Formula	Space group	System	Theory	Surface energy per unit area [J/m^2]
(001) SrHo2S4 surface	Pnma	S termination above S and Sr	r²SCAN	0.71
(010) BiAlO4 surface	Cmmm	O termination above BiAlO2	r²SCAN	0.86
(20-1) Ga2Se5 surface	C2/m	Se termination above Se and Ga	r²SCAN+rVV10	0.15
(11-1) La2W3O12 surface	C2/c	half a layer of O termination above O, O, WO, half a layer of O and La	r²SCAN	0.53
BaSr2Ca	Fm-3m	(110) surface, ending in BaSr2Ca over BaSr2Ca	r²SCAN	0.40
(100) Rb2Ni(H2P2O7)2·2H2O surface	P-1	O termination above H	r²SCAN+U	0.34
(010) SrPt2S4 surface	P21/m	half a layer of PtS2 termination above SrPtS2, PtS2 and SrPtS2	r²SCAN	0.93
(10-12) Zr4SiC3 surface	P63/mmc	half a layer of Zr termination above C, Si, half a layer of Zr, ZrC, half a layer of Zr, Zr, 2 C, C, Si, Zr, half a layer of Zr and ZrC	r²SCAN	2.30
(012) Ti2GeSi surface	P21/m	TiGeSi termination above Ti	r²SCAN	1.36
(102) SrB2O4 surface	Pbcn	half a layer of O termination above half a layer of B2O2, half a layer of SrO2, half a layer of B2O2, half a layer of O and Sr	r²SCAN	0.54
(101) Sc2RuAu surface	P4/mmm	half a layer of Ru termination above Sc	r²SCAN	1.68
(10-1) C18H16CdN14O2 surface	P-1	2 H termination above C	r²SCAN+rVV10	0.16
(110) LaSb2 surface	Cmce	LaSb2 termination above LaSb2	r²SCAN+rVV10	0.88
(11-1) KSi2P3 surface	C2/c	Si termination above 2 P and 2 P	r²SCAN	0.63
η-Mn3N2	I4/mmm	(112) surface, ending in MnN over Mn	r²SCAN	1.54
(100) HfPdSb surface	Pnma	Hf termination above Pd	r²SCAN	1.23